Compound; Symmetry; Case; Method; Surface energy [J/m²]
Hf₃STe(001) surface; P4/nmm; -; r2SCAN+D4; 0.17
Cu3Zr8N12; R-3m; (0001) surface; r²SCAN; 0.90
Al₂CdSb₄Si(110) surface; I4̄2m; -; r2SCAN+rVV10; 0.70
PtTl₂ intermetallic; I4/mcm; (110) face; r2SCAN+rVV10; 0.64